DFT results

When anatase TiO2 with 1 Er for Ti and 1 interstitial H in 16 formula units (lowest arrangement found, stress-free) is calculated with HSE06 on r2SCAN+rVV10 geometries (remark: the same calculation in r2SCAN+rVV10 missed its lab check; the rutile cell can't hold a distortion that may lower it; the frozen 4f shell biases this method; these methods wrongly put other TiO2 phases below rutile), the total-energy difference (this phase minus rutile) is -81.4 meV per formula unit.
We ran PBEsol on α-PbO2-type TiO2 with 1 Sr for Ti and 1 O vacancy in 12 formula units (lowest arrangement found, stress-free) (remark: the same calculation in r2SCAN+rVV10 missed its lab check; the rutile cell is probably only metastable; the rutile cell is partly reconstructed; the rutile cell can't hold a distortion that may lower it; the α-PbO2-type cell is partly reconstructed; these methods wrongly put other TiO2 phases below rutile; the α-PbO2-type cell's phonons weren't tested) and found that its total-energy difference (this phase minus rutile) is -21.3 meV per formula unit.